At the PET-OMat-S (machine-learned potential) level, As substituting for S (site 3 of 6) in MgCd2Zn3S6 [P3m1] (1 in 24) shows a substitution energy of 2.21 eV.
At the r2SCAN+rVV10 level, a Ni-for-Au substitution (Ni_{Au}) in tetragonal Au2In [#139] (site fraction 1/18) shows a substitution energy of 0.59 eV.
At the r2SCAN+D3(BJ)-ATM level, a Si-for-Al substitution (Si_{Al}) (site 1 of 4) in orthorhombic Al7AsP6 [#44] (site fraction 1/14) shows a substitution energy of 2.07 eV.
At the mBEEF level, a Cu-for-Ni substitution (Cu_{Ni}) in cubic IrNiO6Ra2 [#225] (site fraction 1/4) (remark: doubtful: it includes the strain energy of another functional's geometry) shows a substitution energy of 1.33 eV.
At the MS0 level, an I-for-Se substitution (I_{Se}) in kesterite-type Cu2Se4SnZn (site fraction 1/20) (remark: doubtful: it includes the strain energy of another functional's geometry) shows a substitution energy of 0.80 eV.
According to r²SCAN, a vanadium-for-Ti substitution in trigonal C6Mo3Si2Ti [#156] (site fraction 1/4) has a substitution energy of 0.60 eV.
According to MACE-MPA-0 (machine-learned potential), a Sc-for-Ca substitution (Sc_{Ca}) (15-fold site) in triclinic Ca3Cu8Ga3 [#2] (site fraction 1/6) has a substitution energy of -0.36 eV.
At the mBEEF level, a K-for-La substitution (K_{La}) in rhombohedral AlLaO3 [#167] (site fraction 1/8) (remark: doubtful: it includes the strain energy of another functional's geometry) shows a substitution energy of 8.84 eV.
At the LDA level, a Si-for-As substitution (Si_{As}) (site 1 of 2) in monoclinic AsIn3PSb [#6] (site fraction 1/4) (remark: doubtful: it includes the strain energy of another functional's geometry) shows a substitution energy of 1.16 eV.
At the HSE level, a Mn-for-Cr substitution (Mn_{Cr}) (site 1 of 2) in rhombohedral CaCr2HfO6 [#146] (site fraction 1/8) (remark: doubtful: it includes the strain energy of another functional's geometry) shows a substitution energy of 1.46 eV.
According to r²SCAN, a Be-for-Ge substitution (Be_{Ge}) in tetragonal GeHf2 [#140] (site fraction 1/8) has a substitution energy of 1.70 eV.
According to HSE, a W-for-vanadium substitution (W_{V}) (site 2 of 8) in monoclinic CoGe2IrV2 [#6] (site fraction 1/16) has a substitution energy of 1.90 eV.
According to HSE, Se substituting for In in wurtzite InAs [P63mc] (1 in 18) (remark: doubtful: it includes the strain energy of another functional's geometry) has a substitution energy of 3.20 eV.
At the PET-OMAD-S (machine-learned potential) level, a Zn-for-Al substitution (Zn_{Al}) (next to 8 Al, 2 Nb, 1 Ta and 1 W) in orthorhombic Al9NbTaW [#42] (site fraction 1/27) shows a substitution energy of 0.10 eV.
According to GGA-PBEsol, an I-for-Br substitution (I_{Br}) (site 1 of 2) in rhombohedral Br6CsIn2Y [#146] (site fraction 1/18) has a substitution energy of 0.46 eV.
At the rVV10 level, a Hg-for-Ag substitution (Hg_{Ag}) in orthorhombic AgC4N3 [#46] (site fraction 1/4) (remark: doubtful) shows a substitution energy of 1.16 eV.
According to PET-OMAD-S (machine-learned potential), a Sb-for-Ge substitution (Sb_{Ge}) in tetragonal AgGe2PdSr [#119] (site fraction 1/10) has a substitution energy of -0.17 eV.
According to MACE-MPA-0 (machine-learned potential), a Si-for-Ge substitution (Si_{Ge}) (site 2 of 3) in wollastonite-type CaGeO3 (site fraction 1/6) has a substitution energy of -3.47 eV.
According to HSE, a Ge-for-As substitution (Ge_{As}) (site 3 of 4) in monoclinic As4Ga3In [#6] (site fraction 1/16) has a substitution energy of 1.64 eV.
According to HSE, a P-for-As substitution (P_{As}) in tetragonal As2MgPd7Te2 [#139] (site fraction 1/4) has a substitution energy of -0.22 eV.
According to HSE, a K-for-Cs substitution (K_{Cs}) (site 1 of 2) in rhombohedral Cs3F6Rh [#148] (site fraction 1/9) (remark: doubtful: it relaxed to a cell whose proportions differ from the given one's by over 8%) has a substitution energy of -0.41 eV.
According to GGA-PBEsol, a Co-for-Ni substitution (Co_{Ni}) in orthorhombic Mn3Ni [#69] (site fraction 1/8) (remark: doubtful) has a substitution energy of -0.01 eV.
According to r²SCAN, a Cl-for-P substitution (Cl_{P}) in tetragonal PPdSr [#109] (site fraction 1/10) has a substitution energy of -0.74 eV.
According to r²SCAN, an In-for-Al substitution (In_{Al}) in orthorhombic Al2CaSe4 [#66] (site fraction 1/12) has a substitution energy of 1.11 eV.
At the GGA-PBEsol level, Ag substituting for Pt in Y4PtIn3 [P4/mmm] (1 in 4) (remark: doubtful) shows a substitution energy of 1.51 eV.
At the PET-OMat-S (machine-learned potential) level, Li substituting for Ag in AgAl7 [Fm-3m] (1 in 4) shows a substitution energy of -0.34 eV.
At the GGA-PBEsol level, P substituting for As in Ti2NiAs [P-1] (1 in 8) (remark: doubtful: it relaxed to a cell whose proportions differ from the given one's by over 8%) shows a substitution energy of -0.82 eV.
At the LDA level, a Sb-for-Pd substitution (Sb_{Pd}) in cubic InPd3 [#221] (site fraction 1/24) (remark: doubtful) shows a substitution energy of -0.98 eV.
According to GGA-PBEsol, a Sn-for-Al substitution (Sn_{Al}) (site 2 of 3) in orthorhombic Al3AsP2 [#36] (site fraction 1/36) has a substitution energy of 1.86 eV.
At the r²SCAN level, Mg substituting for Hf in cubic Hf3N4 [I-43d] (1 in 24) (remark: doubtful) shows a substitution energy of 4.57 eV.
According to HSE, a Ge-for-Sn substitution (Ge_{Sn}) in trigonal Al3Ca3Sn2Zn [#157] (site fraction 1/12) has a substitution energy of -0.12 eV.
At the GGA-PBEsol level, an In-for-Ga substitution (In_{Ga}) (site 1 of 4) in monoclinic Ga6P5Sb [#8] (site fraction 1/18) shows a substitution energy of 0.35 eV.